DFT results

compound & symmetry & system & theory & remark & result \\
\hline
bixbyite In2O3 & Ia-3 & Mg on In's site next to a vacancy of In, in its lowest form at each charge & DD-r2SCAN & not checked against measurements & relaxation volume ΔV$_{rel}$ of the 0 charge state 0.3 Å³ \\
bare Au(111) & - & gain peak (mostly the symmetric C-H stretch of CH3 bonded to N) in the infrared difference spectrum (after less before, reacting groups only, field normal to the surface, 20 cm-1 line width) of the step SiMe3(NMe2) → SiMe3* + NMe2*, 1.2 nm² cell & r2SCAN+rVV10 & not checked against measurements; the real surface's full reconstruction is left out; the product may have lower forms & IR intensity gained per cell (single-line equivalent at equal height) 22 km/mol \\
corundum (aluminum(III) oxide) & - & $\mathrm{Ge_{Al}}$-$\mathrm{Ga_{Al}}$ complex, charge 0, spin 1/2, about C3 symmetry, nucleus: Ge with 6 O at 1.97 to 2.12 Å, part of the defect and with the most spin & HSE06 & this charge is never the stable one & ⁷³Ge quadrupolar coupling constant -12.8 MHz; nuclear quadrupole coupling asymmetry η 0.00; Voronoi spin population of the atom 0.392 electrons; net s-electron spin within the atom's projector augmented-wave sphere 0.431 electrons; site-projected net spin of p character (PAW sphere) -0.004 electrons; d-orbital spin population in the atom's PAW sphere -0.001 electrons \\
TiN(001)/m-HfO$_2$(010)/TiN(001) stack with 7.5 extra O atoms per nm² & - & added O atom (bonded to 4 Ti at 2.01 to 2.31 Å; 0.3 Å into the electrode from the electrode's outer plane) at O on N's site (0.3 Å into the electrode from the electrode's outer plane) in a stack & LAK ΔSCF on r2SCAN geometries & atoms' shifts narrowly missed their lab check; one small model of the interface & O 1s XPS peak position in binding energy (E$_F$ = 0, calibrated to one measured peak) 530.20 eV \\
Nb-N bond-breaking reaction in wet etching of an oxidized niobium nitride surface (modeled as the cluster NbO(OH)2-NHNbO(OH)2) by aqueous H3PO4 & - & 3 added explicit waters, c(etchant) = 1 mol/L, via initial addition of the new group to the metal & r2SCAN-D4/SMD//B3LYP-D4 & this method missed its lab check; the change with temperature is unreliable; the metal has fewer neighbors than in many solids, so may react far more easily than its film; the metal may hold too few waters; ωB97M-V's barriers on metals are below measured ones; forms with a further bridge, which can be much lower, were left out & base-10 logarithm of the per-bond Eyring rate in s⁻¹ at 80 °C and an etchant concentration of 1 mol L⁻¹ 8.3; base-10 logarithm of the per-bond Eyring rate in s⁻¹ at 160 °C and an etchant concentration of 1 mol L⁻¹ 9.2 \\
wurtzite GaN & P63mc & Os on Ga's site, in its lowest form at each charge & r2SCAN & not checked against measurements & ΔV$_{rel}$ (q = +1, E$_F$ = E$_V$) 4.2 Å³; relaxation volume for q = +1, E$_F$ at the CBM 9.9 Å³; strain derivative of the defect formation energy, dE_f/dε, for biaxial tension in the (001) plane, q = +1, E$_F$ at the VBM -127 meV/%; slope of defect formation energy vs. tensile strain, uniaxial stress along [100], charge +1, Fermi level at the valence band edge -43 meV/% \\
tetragonal (P42/nmc) HfO$_2$ co-doped with 3.12 at.% Mg and 3.12 at.% Mo (cation basis) & - & no applied stress, one SQS realization with cell contents Hf$_{30}$MgMoO$_{64}$ & LDA & not checked against measurements & calculated band gap (counting any defect levels) 2.22 eV \\
HfZrO4 & Pc & La on Zr's site next to a vacancy of O, polar orthorhombic phase, Hf and Zr in alternate (001) planes, charge 0, spin 1/2, on the O site with 1 Hf and 2 Zr at a mean 2.11 Å, about C1 symmetry, nucleus: La with 7 O at 2.30 to 2.81 Å, part of the defect, 3.71 Å from the atom with the most spin & r2SCAN on HSE06 geometries & the isotropic part lacks core polarization & isotropic hyperfine constant a$_{iso}$ of ¹³⁹La 389 MHz; ¹³⁹La dipolar hyperfine term A$_{dip}$ (A∥ = A$_{iso}$ + 2A_dip) 42.6 MHz \\
PH$_3$ on clean NiO(100) & - & molecular adsorbate, areal density 0.73 nm⁻² & r2SCAN+rVV10 & not checked against measurements; no Hubbard U & E$_{slab}$+ads − E$_{slab}$ − E$_{ads}$,free -0.82 eV \\
a 6-atom Pd cluster on Si(111), with one CH3 on each top Si atom & - & lowest form found, unreacted with the surface & r2SCAN+rVV10 & this method missed its lab check; may include a change of the surface itself; an atom lies within the surface; includes a change of depth between the clusters; rests on an intact structure that is metastable against reacting with the surface & energy to split into supported clusters of 4 and 2 atoms -7.53 eV \\
amorphous In-Ga-Zn-O (In:Ga:Zn = 2:1:3) & - & O atom (bonded to 2 In and 2 Zn; 3.64 Å from the defect) at interstitial H (charge +1; as a hydroxyl; nearest metals Zn at 2.4 Å, Zn at 2.5 Å, In at 2.5 Å, Ga at 2.7 Å and In at 2.7 Å) & HSE06 on r2SCAN geometries & such values missed their lab check; a learned potential made the glass; includes a lasting rearrangement of the glass; the sign means little, as η is near 1 & ¹⁷O NMR quadrupolar coupling parameter C_Q 2.36 MHz \\
3C-gallium monophosphide & - & $\mathrm{V_{Ga}}$-$\mathrm{Cd_{Ga}}$ complex, most stable geometry for each charge state & DD-r2SCAN & the pair may not be bound; not checked against measurements & lowest diagonal component of the elastic dipole tensor in its principal axes, for charge state -3 and a Fermi level at the valence band edge (positive if it swells the crystal) -8.8 eV; intermediate principal double-force moment of the defect (elastic dipole, positive = expansive), charge -3, Fermi level at the top of the valence band 1.6 eV; elastic dipole tensor, max. principal value (q = -3, E$_F$ at VBM, > 0 for expansion) 1.8 eV \\
aqueous [Ba(C2HO4)(H2O)7]⁺ & - & tricapped trigonal prismatic, singlet, ligand bound by 2 carboxyl O, protonated at carboxyl O; ligand, in any protonation state: oxalate & ωB97M-V/SMD//B3LYP-D4 with 12 explicit outer waters & - & combined IAO charge of all outer-sphere H2O molecules 0.37 e \\
gas-phase silylation Ti(N(CH3)2)2Cl2 + Si2H6 → Ti(N(CH3)2)2(SiH3)Cl + SiH3Cl & - & - & PW6B95-D3(BJ)//ωB97X-D3(BJ) & not checked against measurements & ΔH‡ (298 K, singlet path, vs. separated reactants) 143.1 kJ mol⁻¹ \\
zircon (ZrSiO$_4$) & - & point defect $\mathrm{K_{Si}}$ & DD-RSH-CAM & - & lowest stable charge state -3 e \\
RhSi & Pnma & S migration by the interstitial mechanism, on the way S takes a site of Si and pushes that atom out, in the fastest direction, along [010], under 1 bar each of H2S and H2, as if the solution stayed dilute and no compound formed & r2SCAN+rVV10 + harmonic transition-state theory on rescaled r2SCAN geometries and vibrations & not checked against measurements & log10 P (permeability in atoms/m/s, T = 100 °C) -49.0; log10 P (permeability in atoms/m/s, T = 400 °C) -18.4; log10 P (permeability in atoms/m/s, T = 800 °C) -4.0 \\
single Co impurity atom in glassy SiOₓ with x = 1.75 & - & lowest-energy site per supercell, averaged over supercells & r2SCAN & not checked against measurements; the glass is a bond-switching model & (+2/+1) level relative to the valence band maximum 0.43 eV; (+1/0) level relative to the valence band maximum 2.27 eV; (0/-1) level relative to the valence band maximum 3.38 eV \\
Ni2Al3 & P-3m1 & W on Ni's site, rich limits set by the pure elements or spontaneous vacancies, ignoring other compounds & r2SCAN & not checked against measurements & heat of solution of bulk tungsten at the Ni-rich limit 3.93 eV; heat of solution of bulk tungsten at the Al-rich limit 2.33 eV \\
clean anatase TiO$_2$(101) surface & - & surface Ti atom (bonded to 5 O and H, and to C of the adsorbate; 0.7 Å below the adsorbate-free surface's top heavy atom) beside intact adsorbed AlEt3, areal coverage of 0.86 per square nanometer & r2SCAN on r2SCAN+rVV10 geometries & at best metastable, as a reacted form is lower & ground-state Bader charge of Ti 2.27 e \\
cubic cobalt metal & No. 225 & B-steps, running along a close-packed direction with triangular microfacets, on the (111) surface, vicinal model: unreconstructed (221), single-height steps, terrace width = 7.1 Å & r2SCAN+rVV10 on rescaled PBEsol geometries & this method missed its lab check & E$_{step}$ per period along the step 439 meV; step line energy 177.4 meV/Å \\
cubic platinum & No. 225 & B-steps, running along a close-packed direction with triangular microfacets, on the (111) surface, vicinal model: unreconstructed (331), single-height steps, terrace width = 5.6 Å & LDA on rescaled PBEsol geometries & the same calculation in r2SCAN+rVV10 missed its lab check & E$_{step}$ per period along the step 451 meV; step line energy 163.5 meV/Å \\
the aqueous reaction H2O2 + Zr(OH)(OSiH3)3 → Zr(OH)(OOH)(OSiH3)2 + SiH3(OH) & - & undissociated molecules at 1 mol/L in pure water, no explicit solvent & PBE0-D3(BJ)/SMD//B3LYP-D4 & checked against only a few measurements & reaction Gibbs energy Δ$_r$G at 25 °C 16.3 kJ mol⁻¹ \\
the reaction CCHCHC* → CHCHC* + C* on Ru(0001) precovered with 9.8 O per nm² & - & 1.02 nm² cell & harmonic transition-state theory on optB88-vdW//rev-vdW-DF2 & the same calculation in rev-vdW-DF2 missed its lab check on clean surfaces' barriers; the barrier may be too high, as the path starts above the reactants' lowest state & lg(k$_{fwd}$/s⁻¹) at 200 °C -12.2; lg(k$_{fwd}$/s⁻¹) at 300 °C -7.8; lg(k$_{fwd}$/s⁻¹) at 400 °C -4.8; log10 of the reverse reaction rate per site in s⁻¹ at unit coverages and 300 °C 4.9 \\
reactant complex of the gas-phase abstraction Ir(acac)(cod) + CH3 → Ir(cyclo[CH2CH2CHCHCH2CHCHCH])(acac) + CH4 & - & doublet; acac: acetylacetonate, cod: 1,5-cyclooctadiene & r2SCAN-D4//ωB97X-D3(BJ) & not checked against measurements & enthalpy at 298 K with respect to the infinitely separated reactants -70.8 kJ mol⁻¹ \\
bare Cu(111) & - & C atom (bonded to 3 H and N; one of 3 alike) of intact adsorbed AlH3(NMe3), coverage 1.14 per nm² & PBEsol ΔSCF on r2SCAN+rVV10 geometries & its lab check passed, but had no case like this; at best metastable, as a reacted form is lower; the hole is probably overscreened in this small cell; a charge-transfer final state, so the main line may lie higher & C 1s core-level binding energy (CLBE, Fermi-level reference, aligned to one measured peak) 287.05 eV \\
short-circuited metal-ferroelectric-metal capacitor of P4mm PbZr$_{0.5}$Ti$_{0.5}$O$_3$(001) with SrO-terminated SrVO$_3$(001) as the metal & - & 17 cation planes thick, ending in (Zr,Ti)O2, ordered alloy, cubic perovskite SrVO3 strained to fit the film, abrupt single-domain model, planes counted from the interface that the polarization points away from & r2SCAN+rVV10 & not checked against measurements & DOS at the Fermi level in cation layer 7 6.1e-08 per eV per cation; DOS at the Fermi level in cation layer 8 6.6e-08 per eV per cation; DOS at the Fermi level in cation layer 9 1e-06 per eV per cation; DOS at the Fermi level in cation layer 10 2.5e-06 per eV per cation; DOS at the Fermi level in cation layer 11 3.1e-05 per eV per cation; DOS at the Fermi level in cation layer 12 0.00012 per eV per cation \\
orthorhombic titanium disilicide & No. 63 & P hopping between interstitial positions, at the energy minimum P displaces one Si atom and sits on its lattice site & RPBE on rescaled r2SCAN geometries & not checked against measurements; the lowest interstitial has a host atom off its site, which may take a high barrier to reach; in the undisturbed crystal it would dissolve less, bind to vacancies more strongly and perhaps move faster; a lower path may have been missed; reaching this path from the most stable site may cost more & diffusion barrier along [001] without ZPE correction 0.75 eV; migration energy E$_m$ along [001] including r2SCAN ZPE 0.74 eV \\
amorphous-phase InGaZnO$_4$ & - & O atom (bonded to 1 Ga and 3 Zn; 2.88 Å from the defect) at interstitial H (charge +1; as a hydroxyl; nearest metals Zn at 2.6 Å, In at 2.6 Å, Ga at 2.6 Å, In at 2.7 Å and Zn at 2.8 Å) & r2SCAN & not checked against measurements; a learned potential made the glass; includes a lasting rearrangement of the glass; without the cell's charged background, about 0.2 eV higher per unit of positive charge; with the core hole its sign may differ & O 1s binding energy shift in the initial-state approximation, relative to the O mean in the pristine film -0.10 eV; O 1s binding energy shift in the initial-state approximation, relative to the same atom without the defect -0.57 eV \\
quartz (silicon(IV) oxide) & No. 154 & point defect $\mathrm{Tc_{Si}}$, charge +1, spin 1, about C2 symmetry, nucleus: O with 1 Si at 1.66 Å and 1 Tc at 1.80 Å, 1.8 Å from the atom with the most spin, mean of 2 alike & DD-PBE0 on HSE06 geometries & - & isotropic ¹⁷O hyperfine constant A$_{iso}$ -7.72 MHz; ¹⁷O anisotropic hfi parameter (A∥ − a)/2 6.44 MHz; ¹⁷O quadrupole coupling constant -5.35 MHz; Voronoi spin population of the atom 0.124 electrons \\
Ge(110):H with one H per top Ge & - & etch step (*Ge)(*GeH)2GeF + F(g) → (*GeH)2GeF2 + *Ge• (F• breaking the Ge-Ge back bond), A = 1.36 nm² per surface cell & r2SCAN+rVV10 & this method missed its lab check on barriers; no saddle was found; semilocal DFT tends to lower or remove radicals' barriers & energy barrier from the start of the reaction path 0.00 eV \\
wurtzite AlN & P63mc & Cd on Al's site, charge 0, spin 1/2, about C3v symmetry, nucleus: N with 3 Al at 1.90 Å and 1 Cd at 2.26 Å, with the most spin & r2SCAN on HSE06 geometries & - & ¹⁴N quadrupole coupling constant e²qQ/h 4.57 MHz; Voronoi spin population of the atom 0.505 electrons \\
the first intermediate in the aqueous cleavage of the Mo-O bond of MoO2(OH)-OMoO2OH (a cluster model of MoO3) by HF2⁻ & - & 4 further explicit waters, etchant at 1 mol/L, a path on which the metal first binds the new group; at this point: with the bond whole and a new group other than water on the metal & B3LYP-D4/C-PCM & - & Mo–O distance to the leaving group 1.921 Å; length of the new Mo-F bond 1.929 Å; bond angle between the newly attached and departing groups 154 ° \\